Calculated properties

When the (100) surface of NbNiAl2 (space group I-4m2) (5.7 Å film) is calculated with PBEsol, the density of states within about 0.2 eV of the Fermi energy is 0.744 states/eV per atom.